Calculated properties

When Mg2TiO4 (space group #74) (at a pressure of 8 GPa) is calculated with HSE12, the theoretical smallest direct gap is 5.738 eV.